When the Pd-Zn compound PdZn$_{4}$ [I4/m] is calculated with DFT-r2SCAN, the incompressibility is 123 GPa.
When the strontium rhodium phosphide SrRh$_{3}$P$_{2}$ [C2/m] is calculated with DFT-r2SCAN, the shear modulus of elasticity is 68 GPa and the modulus of elasticity is 179 GPa.
We ran DFT-r2SCAN on a (100)-oriented surface of coldwellite (Ag$_{2}$Pd$_{3}$S) and found that its surface formation energy is 1.0 J m-2.
When a lithium-for-gallium substitution (LiGa) in gallium telluride Ga$_{7}$Te$_{10}$ [R32] is calculated with r2SCAN+rVV10, against HSE06's band edges, the energy of the defect's acceptor level (E$_{VBM}$ = 0) is 0.80 eV and the deepest defect level measured from the nearest band edge is 0.78 eV.
When aragonite CaCO3 [Pnma] is calculated with HSE06 with spin-orbit coupling where it matters, at 300 K, the density of states effective mass for electrons m$_{de}$ with the HSE06 hybrid functional is 0.99 m₀.
When Bi$_{7}$InO$_{32}$Sb$_{8}$ [C2] is calculated with DFT-r2SCAN, the calculated bandgap energy is 2.9 eV.
When Ag2CuSbS4 [I-42m] is calculated with DFT-r2SCAN, the shear modulus of elasticity is 18 GPa and the modulus of elasticity is 48 GPa.
When AuIn7Nb8F48 [R-3] is calculated with DFT-r2SCAN, the ΔH$_{f}$ is -3.0 eV atom⁻¹.